Crystal & Space group & Theory & Remark & Result & experiment \\
\hline
MgGa & P4/mmm, No. 123 & r2SCAN meta-GGA & - & colour CIELAB (L*) 88; colour CIELAB (a*) 8; colour CIELAB (b*) -3; colour CIELAB (C*) 8 & - \\
TlTa(AsO$_{4}$)$_{2}$ & P$\bar{3}$m1, No. 164 & r2SCAN meta-GGA & - & energy above hull 38 meV/atom; cohesive energy 4.99 eV/atom; density 5.38 g/cm³; formation energy with spin-orbit coupling -1.764 eV/atom & - \\
Ba2OsN4 & P21/m & r2SCAN meta-GGA & - & volume 19.9 Å³ per atom & - \\
Ac2Sc2Ge2C & I4/mmm & r2SCAN meta-GGA & - & sunlight absorbed by an opaque piece 54 %; daylight through a 10 nm film 35 %; width of hyperbolic range 0.00 eV; mean interband ε2 from 800 to 2500 nm 20 & - \\
TlIn$_{3}$F$_{10}$ & Pmma, No. 51 & HSE06 hybrid DFT & - & computed least direct gap 5.00 eV; computed band gap with spin-orbit coupling 5.00 eV; computed least direct gap with spin-orbit coupling 5.00 eV & - \\
Y$_{4}$GeBiSe$_{2}$ & P2/m, No. 10 & r2SCAN+rVV10 & metallic, and in good metals electrons carry most of the heat & bulk over shear modulus 1.56; longitudinal sound speed 4.59 km/s; transverse sound speed 2.70 km/s; mean sound speed 2.99 km/s; Debye temperature 300 K; minimum lattice thermal conductivity 0.63 W/(m K) & - \\
FeGe$_{2}$F$_{6}$ & C2/c, No. 15 & r2SCAN+U+rVV10 & - & computed least direct gap 1.45 eV & - \\
TaPtAl & I4mm & r2SCAN meta-GGA & - & permittivity at 633 nm (ε1) 1.9; permittivity at 633 nm (ε2) 27 & - \\
Sr$_{4}$Pd$_{4}$O$_{11}$ & Pm, No. 6 & HSE06 hybrid DFT & - & computed least direct gap 1.12 eV; computed band gap with spin-orbit coupling 0.88 eV; computed least direct gap with spin-orbit coupling 1.11 eV & - \\
Pd$_{3}$PtIn & P$\bar{1}$, No. 2 & r2SCAN meta-GGA & - & states at the Fermi level 0.48 per eV per atom & - \\
In2Te3 & Cm & r2SCAN+rVV10 & - & gap slope with pressure -144 meV/GPa; computed gap slope with log volume 2.19 eV; hydrostatic bulk modulus 15.2 GPa & - \\
La$_{2}$GeSb$_{4}$ & P$\bar{4}$m2, No. 115 & r2SCAN+rVV10 & - & states at Fermi level with spin-orbit coupling 0.33 per eV per atom & - \\
Mg2(PO4)(OH) & Pnma & r2SCAN meta-GGA & - & shear modulus 61.0 GPa; Young's modulus 155 GPa; Poisson ratio 0.27; density 2.85 g/cm³; hydrostatic bulk modulus 113 GPa; universal anisotropy index 0.06 & Mg2(PO4)(OH) (holtedahlite, P31m): density = 2.94 g/cm³ (measured specific gravity, natural sample) \\
NaBa$_{2}$YTe$_{4}$ & P2/m, No. 10 & r2SCAN+rVV10 & - & hole mass (along b) 0.66 m_e; hole mass (at 6° from a) 0.75 m_e; hole mass (at 6° from the normal to the ab plane) 1.3 m_e & - \\
TlMgVCl$_{6}$ & C2/c, No. 15 & r2SCAN+U+rVV10 & - & electron density of states mass 2.0 m_e; effective density of conduction states at 300 K 7.1e+19 per cm³; distance to the next conduction band of its spin 0.00 eV; distance to the conduction bottom of the other spin 1.21 eV; hole mass 5.1 m_e; hole density of states mass 4.0 m_e & - \\
C2H13NO12Se2U & P-1 & r2SCAN+rVV10 & - & mean Bader basin volume (N) 12.8 Å³; mean Bader basin volume (H) 3.7 Å³; mean Bader basin volume (U) 14.5 Å³; mean Bader basin volume (C) 9.2 Å³; mean Bader basin volume (O) 16.6 Å³; mean Bader basin volume (Se) 8.1 Å³ & - \\
La$_{2}$Ni$_{4}$Ga$_{3}$ & Cmce, No. 64 & r2SCAN meta-GGA & - & plasma frequency 2.57 eV; rms Fermi velocity 2.43 ×10⁵ m/s; resistivity times mean free path 20.2 ×10⁻¹⁶ Ω m²; lowest plasma frequency 2.35 eV; highest plasma frequency 2.73 eV; resistivity times mean free path along best axis 18.5 ×10⁻¹⁶ Ω m² & - \\
Ba2Pd2In & Fdd2 & r2SCAN meta-GGA & - & states at the Fermi level per eV per atom of its element (Ba 5d) 0.55; states at the Fermi level per eV per atom of its element (Pd 4d) 0.29; states at the Fermi level per eV per atom of its element (In 5s) 0.042; states at the Fermi level per eV per atom of its element (In 5p) 1.30 & - \\
Zr$_{2}$Ru$_{3}$Bi$_{2}$ & R3m, No. 160 & r2SCAN meta-GGA & - & electrons per atom (filled shells, Bi 6p) 3.3; band centre from the valence band top (filled shells, Bi 6p) -4.28 eV & - \\
CsK$_{2}$HgCl$_{5}$ & Immm, No. 71 & r2SCAN+rVV10 & - & hole mass (along a) 0.45 m_e; hole mass (along b) 2.8 m_e & - \\
Zn$_{3}$(PO$_{4}$)$_{2}$·4H$_{2}$O & P$\bar{1}$, No. 2 & r2SCAN meta-GGA & - & mean Bader basin volume (Zn) 9.8 Å³; mean Bader basin volume (H) 1.7 Å³; mean Bader basin volume (P) 2.8 Å³; mean Bader basin volume (O) 15.1 Å³ & - \\
Rb$_{2}$FeCrF$_{6}$ & I4/mmm, No. 139 & HSE06 hybrid DFT & - & sizes of the largest moments within atomic spheres (Fe) 3.41 μB; sizes of the largest moments within atomic spheres (Cr) 3.14 μB & - \\
Ti4BCl6 & P-421m & r2SCAN+U & - & nearest neighbours (Ti–B) 2.23 Å; nearest neighbours (Ti–Cl) 2.49 Å & - \\
Pd(NO3)2·2H2O & P21/c & r2SCAN+rVV10 & - & mean Bader basin volume (Pd) 16.4 Å³; mean Bader basin volume (N) 5.1 Å³; mean Bader basin volume (H) 1.6 Å³; mean Bader basin volume (O) 14.1 Å³ & - \\
Cu$_{3}$Te$_{4}$ & C2/m, No. 12 & r2SCAN+rVV10 & - & states at Fermi level with spin-orbit coupling 0.42 per eV per atom & - \\
TiRh$_{2}$ & Pnma, No. 62 & r2SCAN meta-GGA & - & mean Bader basin volume (Ti) 8.8 Å³; mean Bader basin volume (Rh) 16.9 Å³ & - \\
RaMg$_{2}$S$_{3}$ & Immm, No. 71 & HSE06 hybrid DFT & - & computed least direct gap 3.68 eV; computed band gap with spin-orbit coupling 3.17 eV; computed least direct gap with spin-orbit coupling 3.66 eV & - \\
NaLaEuF$_{6}$ & P3, No. 143 & r2SCAN meta-GGA & - & energy above hull 0.0 meV/atom; cohesive energy 5.43 eV/atom; density 5.59 g/cm³ & - \\
NaAgReCl$_{6}$ & P$\bar{3}$1c, No. 163 & r2SCAN+rVV10 & - & electron mass (in the ab plane) 5.6 m_e; electron mass (along c) 15 m_e & - \\
RhPtAl$_{2}$ & P4/mmm, No. 123 & r2SCAN meta-GGA & - & unscreened plasma energy of free electrons 6.51 eV; least unscreened plasma energy over polarisations 4.47 eV; lowest plasmon 19.92 eV; plasmonic quality −ε1/ε2 at 633 nm 0.52; sunlight absorbed by an opaque piece 37 %; daylight through a 10 nm film 44 % & - \\
Sc$_{5}$IrZn$_{4}$ & P4/mmm, No. 123 & r2SCAN meta-GGA & - & states at Fermi level with spin-orbit coupling 0.69 per eV per atom; cohesive energy with spin-orbit coupling 3.78 eV/atom & - \\
Cs$_{3}$SrPu$_{2}$Cl$_{9}$ & P$\bar{3}$m1, No. 164 & r2SCAN+rVV10 & - & nearest neighbours (Pu–Cl) 2.79 Å; nearest neighbours (Sr–Cl) 2.81 Å; nearest neighbours (Cs–Cl) 3.92 Å & - \\